Relaxed structures from a DFT study of these cases:
- C on O's site with added F near the interface of amorphous HfO2 on amorphous InGaZnO4
- C on O's site near the interface of amorphous HfO2 on amorphous InGaZnO4

They can include metastable forms and reference structures, such as a clean host or a free molecule. Learned potentials proposed many of the starting structures, and made any amorphous part.

A periodic cell (CFGa20Hf40In20O159Zn20, charge -3), relaxed in r2SCAN:
261
Lattice="11 0 0 0 11 0 0 0 26.3517" pbc="T T T"
O 7.827 1.036 0.017
O 6.008 8.412 0.036
In 1.77 9.334 0.313
O 5.163 0.081 0.411
O 4.442 5.602 0.414
Ga 0.899 4.454 0.839
O 3.421 8.162 0.771
In 9.346 2.289 0.886
O 10.372 5.563 0.888
Zn 5.199 2.015 0.99
O 0.389 7.961 1.213
Zn 6.973 7.447 1.449
O 7.486 9.822 1.536
O 7.155 5.405 1.722
O 8.874 7.474 1.662
In 1.772 1.154 1.77
In 4.898 9.53 1.761
In 9.585 9.655 1.858
O 0.638 10.377 1.87
Zn 7.222 0.623 2.109
O 1.812 5.624 2.122
O 3.635 2.1 2.169
O 6.714 2.459 2.163
O 0.927 3.06 2.165
Ga 8.983 5.583 2.2
In 3.794 6.388 2.215
O 3.15 10.473 2.513
O 9.206 0.955 2.632
O 9.24 3.749 2.691
Ga 0.687 6.98 2.728
O 5.444 7.72 2.69
Zn 6.181 4.126 2.919
Zn 2.875 3.565 3.12
O 5.779 10.857 3.408
O 4.459 4.696 3.455
Ga 1.69 9.957 3.567
Zn 4.12 0.843 3.703
O 10.292 6.111 3.653
Zn 8.239 2.485 3.917
In 0.015 4.01 3.939
O 1.373 8.183 3.912
O 9.773 9.403 3.933
O 1.17 0.757 4.06
O 7.569 6.12 4.415
O 3.552 6.842 4.438
In 10.165 0.397 4.618
O 1.904 4.081 4.699
In 5.689 7.33 4.728
O 6.66 3.274 4.849
In 9.043 7.641 4.787
Ga 6.835 10.44 4.836
O 7.213 8.714 5.084
O 10.109 2.599 5.169
O 2.751 9.977 5.171
O 8.151 0.72 5.26
O 3.728 1.877 5.293
Ga 2.736 8.148 5.493
In 3.539 5.016 5.558
Ga 7.078 4.859 5.688
Zn 5.437 2.152 6.035
In 2.096 0.76 6.131
O 5.522 5.723 6.236
O 5.931 0.139 6.304
O 4.524 8.342 6.288
O 0.074 10.649 6.451
O 1.661 7.598 6.842
O 9.636 7.558 6.778
Ga 10.489 3.126 6.946
O 10.863 4.907 6.913
Zn 0.183 8.765 6.93
O 8.228 4.573 6.999
Ga 7.784 0.927 7.141
Ga 4.857 9.925 7.191
O 3.026 5.101 7.544
O 0.958 1.963 7.559
O 6.516 2.196 7.709
Ga 9.346 5.926 7.742
Zn 5.536 7.206 7.727
O 9.205 2.088 7.826
Zn 1.308 5.91 7.789
O 3.369 10.868 7.769
O 8.557 10.542 8.067
O 5.979 9.078 8.315
In 10.501 0.377 8.426
O 7.643 6.782 8.553
O 3.854 2.888 8.768
In 7.706 3.567 8.892
O 0.87 9.599 8.891
In 7.909 8.816 8.987
Zn 5.198 1.639 9.126
Zn 2.142 2.193 9.141
Ga 4.075 4.705 9.104
O 9.451 4.643 9.223
O 10.995 6.66 9.245
O 4.639 6.538 9.289
Ga 2.63 10.129 9.308
O 5.967 4.37 9.764
O 3.751 8.865 9.974
Ga 0.293 8.296 10.091
O 2.439 0.564 10.419
O 10.351 0.772 10.407
In 6.495 6.33 10.423
O 9.523 8.633 10.365
O 2.733 5.356 10.462
C 5.593 0.521 10.61
O 1.269 2.958 10.621
Ga 9.887 5.784 10.57
Ga 3.353 7.138 10.711
O 8.284 2.85 10.882
O 6.707 8.467 10.871
Ga 5.207 9.638 10.933
In 10.338 2.703 11.23
O 1.65 7.905 11.285
In 7.528 0.846 11.461
O 8.313 6.141 11.497
Zn 0.931 0.301 11.626
Ga 1.996 4.191 11.726
O 10.871 4.847 11.803
In 4.138 1.38 11.968
O 4.747 6.586 12.008
O 3.774 3.513 12.194
In 8.587 8.322 12.245
O 4.33 9.332 12.616
O 8.322 10.344 12.609
Zn 7.931 3.751 12.654
O 0.279 9.85 12.66
Ga 4.663 4.954 12.858
O 10.864 1.596 12.998
O 10.367 7.279 13.113
Ga 1.027 8.244 13.1
O 7.716 1.936 13.238
O 2.65 0.874 13.321
Zn 5.476 8.054 13.416
O 1.389 3.874 13.53
O 6.373 4.581 13.464
F 5.514 0.549 13.604
O 1.869 6.535 13.644
Zn 9.903 10.913 13.553
Hf 0.054 5.492 13.84
O 7.292 7.786 13.772
O 9.134 4.608 14.044
Zn 3.4 10.149 14.127
Zn 7.812 6.081 14.165
Hf 1.354 2.013 14.406
O 4.22 5.351 14.683
O 1.877 8.754 14.777
Hf 7.141 1.06 14.888
Hf 2.957 6.923 15.338
O 4.697 8.046 15.283
O 8.849 10.994 15.283
O 5.495 2.334 15.435
O 0.626 0.328 15.541
Hf 5.686 4.292 15.54
O 10.926 2.815 15.778
O 10.435 5.919 15.786
O 2.741 2.426 15.913
O 8.25 2.466 15.924
O 7.308 5.396 15.974
O 3.303 10.575 16.043
O 5.967 10.805 16.055
Hf 9.229 4.255 16.231
O 1.956 5.379 16.23
Hf 9.926 1.14 16.506
Hf 4.374 1.165 16.687
Hf 1.31 9.741 16.67
Hf 5.736 8.949 16.794
O 7.474 8.071 16.962
O 10.773 8.217 17.141
O 2.372 7.831 17.184
Hf 1.828 3.455 17.47
O 5.351 4.398 17.472
Hf 0.635 6.39 17.485
O 10.91 4.325 17.654
O 10.419 10.602 17.795
O 8.387 4.616 18.04
O 5.048 7.382 17.988
O 5.799 1.492 18.147
Hf 6.767 6.094 18.167
Hf 9.033 8.776 18.15
O 9.359 1.976 18.312
O 3.45 2.325 18.323
O 2.217 10.347 18.341
O 5.034 9.918 18.578
O 7.936 10.419 18.607
O 1.011 2.12 18.751
O 2.137 5.128 18.755
Hf 3.486 8.515 19.052
Hf 5.206 3.251 19.218
O 8.145 7.192 19.211
Hf 9.87 3.762 19.326
O 10.606 6.126 19.345
Hf 9.636 0.434 19.64
Hf 2.465 0.903 19.72
Hf 6.266 0.259 19.774
O 5.871 5.314 19.784
O 1.625 7.806 19.756
O 9.963 8.983 19.993
O 6.82 2.535 20.228
O 4.503 1.296 20.436
Hf 1.368 5.791 20.469
O 0.487 0.203 20.624
O 8.657 4.777 20.569
O 2.926 9.944 20.648
O 4.228 7.628 20.703
O 9.657 2.212 20.802
O 4.12 3.866 20.823
O 0.374 4.084 20.85
O 8.076 0.191 20.946
Hf 9.254 6.686 20.927
Hf 0.76 9.162 21.093
O 2.215 2.034 21.454
O 5.947 9.934 21.498
Hf 4.662 5.746 21.616
Hf 7.537 3.591 21.773
O 0.119 7.065 21.82
Hf 0.323 2.29 21.935
O 7.906 7.837 21.869
O 2.529 5.993 22.077
Hf 4.092 2.354 22.33
O 6.501 5.242 22.327
Hf 4.13 9.241 22.277
Hf 7.897 9.794 22.402
O 10.076 9.587 22.61
O 2.033 8.727 22.674
O 3.953 0.241 22.868
O 6.129 2.449 22.886
O 8.953 5.647 22.894
O 5.044 7.426 23.137
O 4.133 4.313 23.215
O 8.677 2.961 23.334
O 0.562 0.863 23.497
Hf 1.459 7.008 23.539
O 0.362 3.455 23.596
Hf 7.275 6.743 23.598
O 8.496 0.14 24.01
O 7.299 8.774 24.129
O 3.236 2.186 24.342
Hf 10.38 10.448 24.431
O 6.08 0.307 24.507
Hf 9.66 4.514 24.47
Hf 7.271 2.004 24.574
O 3.895 9.277 24.579
O 0.046 6.091 24.712
O 2.899 6.319 24.76
Hf 4.08 0.263 24.878
O 5.898 5.859 24.882
Hf 1.127 2.13 25.042
O 0.574 8.68 24.989
Hf 3.947 4.298 25.168
O 8.486 6.332 25.279
Hf 4.541 7.392 25.303
O 5.544 3.044 25.7
O 8.208 3.601 25.714
Hf 7.216 10.065 25.774
O 10.741 0.876 25.963
O 10.741 3.375 26.035
O 9.275 9.345 25.976
O 2.317 0.409 26.091
O 2.225 3.722 26.093
Hf 10.086 7.328 26.085
Zn 6.74 4.795 26.288

A periodic cell (CFGa20Hf40In20O159Zn20, charge -3), relaxed in r2SCAN:
261
Lattice="11 0 0 0 11 0 0 0 26.3517" pbc="T T T"
O 7.82 1.065 0.009
O 6.043 8.431 0.011
In 1.765 9.34 0.242
O 4.416 5.684 0.436
O 5.13 0.105 0.454
Ga 0.865 4.444 0.79
O 3.446 8.248 0.766
In 9.319 2.333 0.904
Zn 5.209 2.062 1.014
O 10.367 5.585 0.964
O 0.482 7.903 1.125
Zn 7.042 7.665 1.543
O 7.516 9.854 1.507
O 8.955 7.558 1.728
O 7.202 5.528 1.75
O 0.652 10.354 1.814
In 1.786 1.12 1.855
In 4.79 9.617 1.857
In 9.588 9.711 1.912
O 1.905 5.513 2.049
Zn 7.207 0.648 2.075
O 3.619 2.142 2.148
O 6.789 2.514 2.143
O 0.88 3.032 2.121
Ga 8.997 5.659 2.348
In 3.831 6.462 2.285
O 9.224 0.93 2.633
Ga 0.774 6.893 2.615
O 9.257 3.778 2.736
O 5.448 7.801 2.689
O 3.096 10.503 2.786
Zn 2.812 3.718 2.921
Zn 6.284 4.198 2.872
O 5.765 0.035 3.39
O 4.523 4.59 3.363
O 1.901 8.004 3.527
Ga 1.435 9.835 3.592
Zn 4.087 0.978 3.714
O 10.435 6.148 3.684
Zn 8.24 2.504 3.904
In 0.076 3.995 3.939
O 10.348 9.398 3.935
O 1.175 0.815 4.075
O 7.529 8.913 4.228
O 7.806 6.079 4.357
O 3.851 6.68 4.515
In 10.187 0.485 4.661
O 1.983 4.144 4.657
In 5.965 7.411 4.714
In 9.184 7.748 4.822
Ga 6.838 10.476 4.758
O 6.753 3.341 4.919
O 8.173 0.766 5.228
O 10.125 2.681 5.227
Ga 2.923 8.064 5.302
O 3.769 1.834 5.406
O 2.035 9.719 5.411
In 3.83 4.8 5.452
O 4.663 8.858 5.613
Ga 7.309 4.912 5.741
Zn 5.529 2.167 5.993
In 2.051 0.744 6.137
O 5.696 5.699 6.228
O 6.078 0.125 6.345
F 7.337 7.724 6.409
O 10.947 10.763 6.525
O 10.009 7.624 6.697
O 2.024 7.432 6.794
Zn 0.604 8.827 6.787
Ga 10.488 3.141 7.021
Ga 7.777 0.937 7.121
O 10.963 4.9 7.072
Ga 4.917 9.871 7.113
O 8.403 4.703 7.156
Zn 1.657 5.665 7.349
O 3.287 4.646 7.464
O 0.988 2.015 7.577
O 6.517 2.261 7.721
O 3.41 10.788 7.704
O 9.178 2.078 7.834
Ga 9.559 6.133 7.76
Zn 5.895 6.957 7.768
O 8.433 10.573 8.153
O 5.85 8.885 8.274
In 10.429 0.302 8.457
O 7.831 6.75 8.774
O 0.908 9.489 8.787
In 7.807 3.55 8.982
In 7.815 8.841 9.047
Zn 5.316 1.542 9.061
Zn 2.041 2.259 9.155
Ga 4.155 4.623 9.175
Ga 2.647 10.06 9.242
O 4.676 6.472 9.257
O 10.702 6.627 9.264
O 3.862 2.784 9.409
O 9.693 4.182 9.573
O 6.074 4.381 9.789
Ga 0.192 8.263 10.008
O 3.713 8.842 10.082
O 2.367 0.5 10.313
O 10.384 0.788 10.393
O 2.667 5.354 10.359
O 9.502 8.831 10.39
In 6.486 6.338 10.542
Ga 9.843 5.68 10.634
Ga 3.306 7.091 10.634
C 5.507 0.494 10.655
O 1.357 2.823 10.857
O 6.67 8.495 10.909
Ga 5.14 9.643 11.03
O 8.192 2.688 11.107
In 10.305 2.737 11.157
O 1.542 7.851 11.205
In 7.428 0.736 11.537
Zn 0.903 0.316 11.6
In 3.877 1.631 11.58
O 8.328 6.155 11.571
Ga 1.908 4.314 11.749
O 10.993 4.952 11.875
O 4.704 6.63 12.005
O 3.688 3.661 12.236
In 8.623 8.329 12.27
O 0.344 9.894 12.714
O 8.348 10.341 12.699
O 4.45 9.473 12.777
Zn 7.859 3.51 12.861
Ga 4.635 5.025 12.908
O 10.755 1.649 13.043
Ga 1.005 8.224 13.044
O 2.652 0.958 13.216
O 10.354 7.303 13.212
O 7.128 1.758 13.36
O 6.35 4.592 13.482
Zn 5.497 8.087 13.503
O 1.369 3.903 13.611
O 1.894 6.548 13.58
Zn 9.944 10.905 13.619
O 7.304 7.743 13.768
Hf 0.084 5.505 13.948
O 9.149 4.528 14.053
Zn 7.831 6.017 14.087
Zn 3.249 10.228 14.079
Hf 1.331 2.033 14.342
O 4.191 5.369 14.728
O 1.85 8.745 14.762
Hf 7.176 1.062 15.135
Hf 2.916 6.954 15.329
O 4.679 8.014 15.324
O 8.899 0.022 15.368
O 5.438 2.312 15.44
O 0.626 0.337 15.53
Hf 5.647 4.283 15.55
O 10.307 5.976 15.836
O 2.715 2.432 15.89
O 0.005 2.854 15.855
O 5.846 10.761 15.887
O 8.297 2.492 15.973
O 7.285 5.374 15.966
O 3.226 10.597 16.004
O 1.793 5.425 16.122
Hf 9.183 4.317 16.285
Hf 10.006 1.182 16.572
Hf 4.269 1.18 16.676
Hf 1.287 9.743 16.663
Hf 5.707 8.938 16.808
O 7.447 8.079 16.957
O 10.745 8.243 17.15
O 2.345 7.831 17.18
Hf 1.724 3.436 17.415
O 5.314 4.403 17.477
Hf 0.59 6.416 17.501
O 10.834 4.355 17.691
O 10.427 10.617 17.821
O 5.021 7.386 18.006
O 5.756 1.483 18.091
O 8.315 4.617 18.087
Hf 6.727 6.092 18.192
Hf 9 8.782 18.152
O 9.317 1.981 18.349
O 3.391 2.343 18.308
O 2.216 10.345 18.323
O 5.004 9.928 18.546
O 7.901 10.431 18.577
O 0.957 2.06 18.655
O 2.069 5.149 18.693
Hf 3.457 8.519 19.061
Hf 5.148 3.245 19.208
O 8.112 7.2 19.212
Hf 9.812 3.77 19.364
O 10.562 6.147 19.366
Hf 9.614 0.431 19.655
Hf 2.433 0.894 19.706
O 1.592 7.81 19.739
Hf 6.233 0.27 19.763
O 5.84 5.304 19.799
O 9.925 9.005 19.992
O 6.777 2.52 20.194
O 4.465 1.302 20.403
Hf 1.34 5.792 20.455
O 0.472 0.207 20.618
O 8.63 4.782 20.625
O 2.904 9.952 20.638
O 4.193 7.627 20.708
O 9.633 2.206 20.829
O 4.088 3.873 20.829
O 0.363 4.071 20.818
O 8.036 0.204 20.926
Hf 9.223 6.705 20.95
Hf 0.733 9.163 21.097
O 2.187 2.044 21.419
O 5.915 9.95 21.473
Hf 4.625 5.753 21.639
Hf 7.454 3.577 21.763
O 0.101 7.074 21.812
O 7.849 7.854 21.849
Hf 0.305 2.284 21.942
O 2.494 5.989 22.07
Hf 4.045 2.358 22.339
O 6.473 5.247 22.337
Hf 4.109 9.253 22.289
Hf 7.877 9.809 22.388
O 10.051 9.604 22.582
O 2.018 8.725 22.658
O 3.942 0.247 22.865
O 6.074 2.435 22.868
O 8.941 5.733 22.921
O 5.043 7.451 23.141
O 4.105 4.323 23.235
O 8.593 3.012 23.339
O 0.557 0.864 23.488
O 0.311 3.454 23.586
Hf 7.234 6.772 23.595
Hf 1.434 7.016 23.552
O 8.471 0.147 23.995
O 7.304 8.791 24.112
O 3.183 2.165 24.31
Hf 10.346 10.462 24.425
O 6.058 0.32 24.532
Hf 9.628 4.523 24.455
Hf 7.196 2.053 24.611
O 3.861 9.303 24.58
O 0.02 6.089 24.733
O 2.889 6.368 24.755
Hf 4.062 0.289 24.891
O 5.855 5.856 24.879
O 0.548 8.684 24.941
Hf 1.112 2.127 25.048
Hf 3.971 4.349 25.199
O 8.44 6.331 25.321
Hf 4.531 7.436 25.356
O 5.497 3.006 25.671
O 8.177 3.634 25.731
Hf 7.217 10.075 25.764
O 10.717 0.882 25.938
O 10.703 3.393 26.016
O 2.214 3.742 26.05
O 9.276 9.347 25.97
O 2.314 0.43 26.121
Hf 10.075 7.343 26.107
Zn 6.907 5.034 26.281

A periodic cell (CGa20Hf40In20O159Zn20, charge +6), relaxed in r2SCAN:
260
Lattice="11 0 0 0 11 0 0 0 26.3517" pbc="T T T"
O 7.898 1.191 0.14
O 6.022 8.544 0.115
In 1.674 9.5 0.247
O 5.252 0.219 0.543
O 4.375 5.773 0.456
Ga 0.77 4.456 0.722
O 3.393 8.44 0.668
O 10.29 5.675 0.834
Zn 5.238 2.132 0.999
In 9.639 2.139 0.96
O 0.176 8.031 1.252
Zn 6.948 7.585 1.514
O 7.133 5.511 1.634
O 7.664 9.839 1.565
In 9.706 9.565 1.95
In 4.882 9.69 1.855
In 1.944 1.181 1.971
O 0.685 2.913 1.98
O 1.758 5.516 1.996
In 3.537 6.778 2.025
O 0.796 10.371 1.981
Zn 7.266 0.647 2.146
O 3.667 2.388 2.219
Ga 8.959 5.567 2.163
O 8.648 7.45 2.44
O 9.187 3.761 2.628
Zn 6.071 4.288 2.648
O 6.411 2.423 2.651
Ga 0.657 6.932 2.675
O 5.272 7.812 2.737
O 9.21 0.96 2.773
Zn 2.934 4.035 2.803
O 3.325 10.679 2.843
O 2.112 7.871 3.333
O 5.929 10.857 3.535
O 4.591 5.08 3.591
Ga 1.857 9.757 3.586
Zn 4.531 1.264 3.67
O 10.426 6.022 3.739
Zn 8.199 2.533 3.82
In 0.063 3.91 3.798
O 10.27 9.21 4.016
O 1.292 0.674 4.159
O 1.982 4.117 4.492
In 5.784 6.876 4.469
In 10.248 0.342 4.602
In 8.991 7.578 4.576
O 7.52 5.751 4.744
Ga 6.799 10.226 4.994
O 10.197 2.573 5.12
O 7.106 8.436 5.157
O 3.902 2.027 5.423
O 2.38 9.576 5.414
O 8.359 0.125 5.493
O 7.278 2.753 5.483
In 3.672 4.399 5.601
O 4.199 6.578 5.808
In 2.222 0.696 6.053
Ga 7.248 4.501 6.055
Ga 3.133 8.082 6.151
Zn 5.582 2.156 6.312
O 6.053 0.08 6.513
O 0.088 10.658 6.487
Zn 0.461 8.805 6.608
O 9.671 7.646 6.724
Ga 10.613 3.029 6.84
O 5.53 4.386 6.844
Ga 7.877 0.926 7.092
O 0.181 4.756 7.102
O 1.687 7.406 7.051
O 4.615 8.71 7.079
O 8.495 4.745 7.385
O 1.058 1.948 7.482
Ga 9.872 5.954 7.493
Zn 5.359 7.004 7.502
O 3.047 4.269 7.622
O 9.313 2.044 7.782
Ga 4.946 10.321 7.763
O 3.247 0.09 7.883
Zn 1.767 5.692 7.899
O 6.634 2.011 8.061
O 7.092 7.042 8.327
In 8.379 8.542 8.259
In 10.707 0.422 8.357
O 8.502 10.592 8.401
Zn 2.253 2.756 8.719
Ga 4.668 4.409 8.693
In 7.882 3.417 8.946
O 0.852 9.542 8.876
O 4.516 6.276 9.117
O 10.41 6.571 9.221
Ga 2.548 10.155 9.354
Zn 5.43 1.554 9.515
O 5.643 10.64 9.469
O 3.989 2.805 9.58
O 6.266 4.414 9.753
O 2.08 5.771 9.853
Ga 0.176 8.195 9.949
O 3.705 8.822 9.942
O 9.498 3.873 10.079
O 9.411 8.761 10.209
In 6.359 6.456 10.297
O 10.373 0.781 10.359
Ga 3.251 7.085 10.442
O 1.381 2.947 10.57
In 8.542 10.788 10.581
O 2.451 0.362 10.684
Ga 9.808 5.567 10.667
O 7.512 1.74 10.884
O 6.645 8.422 10.947
Ga 5.174 9.528 10.907
Ga 1.726 4.646 11.213
O 1.466 7.881 11.214
In 10.424 2.656 11.4
O 8.245 6.153 11.389
O 5.41 1.648 11.575
In 3.236 2.116 11.616
O 4.504 6.727 11.848
Zn 0.935 0.22 11.864
C 6.649 1.729 11.872
O 0.061 5.047 11.925
O 3.204 4.166 12.185
In 8.606 8.18 12.21
O 8.17 10.196 12.486
O 10.933 9.839 12.631
O 4.812 9.871 12.672
Ga 0.884 8.351 12.936
O 10.596 1.503 13.022
Ga 4.422 5.264 12.975
O 7.061 1.753 13.054
Zn 7.625 5.334 13.145
O 10.393 7.277 13.224
O 2.357 1.118 13.257
O 5.989 4.439 13.407
Zn 5.74 8.38 13.464
O 7.357 7.35 13.67
Zn 9.592 10.893 13.685
Zn 3.331 10.389 13.821
O 0.984 3.819 14.016
O 2.354 8.45 14.017
O 9.116 4.564 14.068
Hf 10.905 5.475 14.096
Hf 0.945 1.969 14.613
O 4.097 5.577 14.822
Hf 6.632 1.242 14.989
O 8.321 0.184 15.207
O 4.953 8.325 15.247
O 0.18 0.028 15.406
O 4.838 2.312 15.352
O 1.392 6.227 15.441
Zn 8.212 7.042 15.363
Hf 3.193 7.318 15.44
Hf 5.597 4.239 15.549
O 10.162 2.45 15.715
O 7.32 2.918 15.733
O 2.914 10.724 15.659
O 9.855 6.052 15.937
O 7.094 5.543 16.022
O 5.568 10.891 16.006
O 2.156 2.297 16.248
Hf 8.951 4.099 16.188
Hf 9.629 0.726 16.662
O 7.74 8.3 16.718
Hf 3.96 1.114 16.832
Hf 1.36 9.985 16.808
Hf 5.943 9.072 16.881
O 10.833 8.383 17.039
O 2.525 8.184 17.139
Hf 0.449 6.443 17.271
O 10.84 4.303 17.45
O 5.223 4.39 17.49
Hf 1.708 3.437 17.833
O 5.138 7.439 17.822
O 8.256 4.526 18.026
O 10.981 10.887 17.972
O 5.605 1.47 18.141
O 8.463 10.493 18.086
O 9.258 1.969 18.246
Hf 6.67 5.994 18.192
Hf 9.199 8.631 18.249
O 2.704 10.833 18.151
O 1.981 5.432 18.415
O 3.349 2.456 18.518
O 5.322 9.867 18.699
O 0.844 2.284 19.111
O 10.495 6.465 19.143
Hf 3.625 8.614 19.111
Hf 9.795 3.716 19.246
O 8.006 7.246 19.167
Hf 5.17 3.284 19.251
Hf 9.774 0.474 19.668
O 1.68 8.034 19.702
O 5.836 5.291 19.806
Hf 6.173 0.403 19.881
Hf 2.498 0.982 19.931
O 10.012 9.213 19.974
O 6.806 2.544 20.233
Hf 1.302 6.038 20.318
O 8.635 4.801 20.492
O 4.506 1.378 20.552
O 3.029 10.05 20.607
O 8.068 0.082 20.704
O 0.6 0.266 20.718
O 0.303 4.322 20.691
O 4.292 7.644 20.651
O 9.65 2.253 20.77
O 4.117 3.925 20.866
Hf 9.19 6.681 20.921
Hf 0.763 9.249 21.149
O 2.235 2.211 21.566
Hf 4.648 5.793 21.64
O 5.945 10.085 21.59
O 0.097 7.161 21.692
Hf 7.528 3.657 21.767
O 7.922 7.929 21.842
Hf 0.325 2.496 21.92
O 2.485 6.041 21.932
O 6.504 5.326 22.322
Hf 4.11 2.492 22.438
Hf 4.158 9.37 22.356
Hf 7.896 9.87 22.388
O 2.081 8.771 22.647
O 10.082 9.67 22.585
O 8.936 5.72 22.837
O 3.943 0.365 22.931
O 6.172 2.558 22.948
O 5.04 7.535 23.118
O 8.783 2.982 23.22
O 4.128 4.444 23.265
O 0.519 1.011 23.48
Hf 1.531 7.015 23.457
O 0.445 3.608 23.559
Hf 7.252 6.851 23.579
O 8.51 0.24 24.026
O 7.257 8.892 24.116
O 3.283 2.292 24.414
Hf 9.681 4.545 24.359
Hf 10.389 10.537 24.395
O 3.971 9.414 24.546
O 6.126 0.442 24.629
Hf 7.373 2.09 24.577
O 0.084 6.145 24.606
O 2.931 6.457 24.735
Hf 4.141 0.384 24.943
O 5.887 6.019 24.897
O 0.608 8.75 24.931
Hf 1.193 2.176 25.036
Hf 3.938 4.437 25.228
O 8.502 6.521 25.238
Hf 4.566 7.557 25.281
O 8.178 3.762 25.52
O 5.544 3.221 25.808
Hf 7.286 10.138 25.815
O 10.677 3.382 25.926
Hf 10.168 7.395 25.888
O 9.304 9.361 25.937
O 10.861 0.83 25.992
O 2.183 3.84 26.057
O 2.414 0.533 26.192
Zn 6.795 4.915 26.177
